First-principles data

MACE-MPA-0 (machine-learned potential) predicts that Fe2PtNi9 (Cmmm) has a lowest optical phonon at the zone centre (negative if imaginary) of 90.43 cm⁻¹. PET-OMAD-S (machine-learned potential) predicts that orthorhombic CaVCrB6 (Imm2) (-1.6% biaxial strain in the (001) plane) has an energy relative to the unstrained cell of 5.970 meV/atom and a mean in-plane stress, positive in tension of -6.593 GPa.